Computed values

Compound  Space group  Method  Remark  Energy relative to the composition-weighted average of CrRu5 and VRu5 in their Cm forms [meV/atom]
VCrRu10  #1  optB88-vdW  doubtful: it includes the strain energy of another functional's geometry  -0.158